Calculated properties

Formula	Space group	Case	Theory	Remark	Result
Li2NiCuO4	No. 10	neutral vacant oxygen site (3-fold site), 32-atom cell	r²SCAN	-	average DOS within approximately ±0.4 eV of the Fermi level 0.121 states/eV per atom; spin polarisation near the Fermi level -13.65 %; largest single-site spin moment (m_max) 0.780 Bohr magnetons
W2RuSe4	No. 2	phosphorus replacing selenium (site 3 of 4), 1 in 16	MACE-MPA-0+D3(BJ) (machine-learned potential)	-	energy of substitution 0.8 eV
Na2LaO6I	No. 148	nitrogen replacing oxygen, 1 in 18	DSH	-	calculated largest eigenvalue gap in the neighborhood of the Fermi level 4.615 eV; calculated occupied-unoccupied gap 4.615 eV; net μ_spin per cell 1 Bohr magnetons; largest single-site spin moment (m_max) 0.618 Bohr magnetons
lithium hexafluorotitanate (Li2TiF6)	No. 162	oxygen replacing fluorine, 2.78% O	HSE	-	calculated occupied-unoccupied gap 3.597 eV; net μ_spin per cell 1 Bohr magnetons; largest single-site spin moment (m_max) 0.837 Bohr magnetons
cubic Rb2TiF6	Fm-3m	neutral O interstitial, 36-atom cell	r²SCAN	-	calculated largest eigenvalue gap in the neighborhood of the Fermi level 3.700 eV; calculated occupied-unoccupied gap 3.700 eV
wurtzite BeO	P63mc	Pt substituting for Be, 1 in 18	GGA-PBEsol	-	net μ_spin per cell 1.999 Bohr magnetons
Hf2Si	I4/mcm	(100) surface, 13.0 Å film	GGA-PBEsol	-	average DOS within approximately ±0.2 eV of the Fermi level 0.630 states/eV per atom
Mn2Ga3 (100) surface	No. 83	9.0 Å film	r²SCAN	-	average DOS within approximately ±0.2 eV of the Fermi level 0.481 states/eV per atom; spin polarisation near the Fermi level -11.45 %; largest single-site spin moment (m_max) 3.916 Bohr magnetons
Zr10Ga3Sb3	No. 189	neutral vacant zirconium site (8-fold site), 32-atom cell	LAK	-	average DOS within approximately ±0.4 eV of the Fermi level 0.582 states/eV per atom
Sc8C3Se4O	No. 166	-	r²SCAN	-	a 6.981 Å; unit-cell edge length c 18.24 Å
Ra2CaSeO6	Fm-3m	-	HSE	doubtful	harmonic mean of the directional hole effective masses 2.301 m_e
Sc3AuAl2 (110) surface	No. 123	4.8 Å film	HLE17	-	average DOS within approximately ±0.2 eV of the Fermi level 1.326 states/eV per atom